DFT results

Compound; Symmetry; Method; Remark; Energy of mixing from Zr2SeTe3 and Zr2SeS3 in the Pm structure [meV/atom]
monoclinic ordered ZrSe₀.₅Te₀.₇₅S₀.₇₅; Cm; LAK; doubtful: it includes the strain energy of another functional's geometry; 10.33